Simulation summary

DFT-r2SCAN predicts that Cd2HfTiO6 [R3] (+3% uniaxial strain along [0001], other dimensions held) has a calculated smallest direct gap of 3.478 eV.

DFT-HSE06 gives monoclinic In2O3 [#12] a calculated smallest direct gap of 2.181 eV. When In2O3 (bixbyite, Ia-3) is measured, the optical gap is 3.71 eV.

DFT-r2SCAN gives Ag5SbTe4 [C2/m] a formation energy of -0.01 eV per atom.

rSCAN gives orthorhombic Mg3O4Zn [#47] (+2% biaxial strain in (100), no Poisson relaxation) an energy relative to the unstrained cell of 9.440 meV/atom and a mean in-plane stress, positive in tension of 8.067 GPa.

Stillinger-Weber (force field) predicts that Zn3Hg5S8 [Pm] has a shear modulus (Hill average) of 22.35 GPa, a Young's modulus (Hill average) of 60.81 GPa, a Poisson's ratio (Hill average) of 0.360, a longitudinal speed of sound in a polycrystal of 3.950 km/s, a transverse speed of sound in a polycrystal of 1.845 km/s and an elastic Debye temperature of 217.4 K.

DFT-HSE06 predicts that Sr3Ca3SeTeS4 [C2] has a volume of 27.4 Å³ per atom.

DFT-r2SCAN predicts that rhombohedral BaFeLa2 [#166] has a density of states within about 0.2 eV of the Fermi level of 0.910 states/eV per atom, a mean Fermi velocity of 2.535 10⁵ m/s, an elastic constant C11 of 28.71 GPa, an elastic constant C12 of 21.61 GPa, an elastic constant C13 of 14.75 GPa and an elastic constant C33 of 23.93 GPa.

TPSS predicts that tetragonal Ba2MoO5 [#107] (remark: doubtful) has a hole mass (harmonic mean over directions) of 4.254 m_e.

PET-OMat-S (machine-learned potential) predicts that In4GaAsSb4 [Imm2] (-1.6% biaxial strain in the (001) plane) has an energy relative to the unstrained cell of 3.115 meV/atom and a mean in-plane stress, positive in tension of -0.931 GPa.

DFT (LDA) predicts that hexagonal Al2B6Cd [#191] has a lowest optical phonon at the zone centre (negative if imaginary) of 167.3 cm⁻¹.

DFT-PBEsol gives orthorhombic B4Mn [#71] (parallel spin alignment) a lattice constant a of 2.932 Å, a lattice constant b of 4.587 Å, a lattice constant c of 5.346 Å, a density of 4.536 g/cm³ and a mean distance to the nearest neighbour of 1.773 Å. Measurements on B4Mn (monoclinic) find a density of 4.45 g/cm³ (theoretical density).

r2SCAN+D3(BJ) predicts that YHBrI [P-3m1] has a lattice constant a of 3.905 Å, a lattice constant c of 14.74 Å, a density of 5.063 g/cm³ and a mean distance to the nearest neighbour of 2.631 Å.

DFT-PBEsol gives Li9BiSb2 [Immm] (+1.5% biaxial strain in the (001) plane) (remark: without LO-TO splitting) a highest zone-center phonon frequency of 392 cm⁻¹.

SevenNet-0 (machine-learned potential) gives cubic Mo3Pd [#223] a volume of 15.7 Å³ per atom.

rev-vdW-DF2 predicts that triclinic AlGaP2Se4Te4 [#1] (-0.5% [100] uniaxial strain) has a calculated smallest direct gap of 0.746 eV.

PET-OMAD-S (machine-learned potential) gives SrAu4Sn [F-43m] a shear modulus (Hill average) of 22.84 GPa, a Young's modulus (Hill average) of 63.46 GPa, an elastic constant C11 of 117.3 GPa, an elastic constant C12 of 84.89 GPa, an elastic constant C44 of 28.73 GPa and a Poisson's ratio (Hill average) of 0.390.